DFT results

Calculations on a neutral vacancy on the Co sublattice (next to 7 Co, 1 Cu and 4 Ni) in Co6CuNi3 (No. 38) (30-site supercell, all Δμ = 0 relative to the elemental phases) with r2SCAN+rVV10 (remark: doubtful: it includes the strain energy of another functional's geometry) yield a formation energy E_f of 1.88 eV.

Calculations on Li2AgVS3Se (Cm) with DFT-LDA yield a theoretical band-gap energy of 1.17 eV.

With DFT (PBEsol), we obtain for Zr4AsSe3S2 (C2/m) a theoretical band-gap energy of 0.00 eV.

With HISS, we obtain for a GaIn3PSb3(11-20) slab (No. 160) (slab thickness = 6.6 Å) an IP of 5.29 eV.